First-principles data

- cadmoselite (cadmium selenide), Li_i: DD-RSH-CAM distance from the Li atom to its nearest neighbour, Se (charge +1) 2.65 Å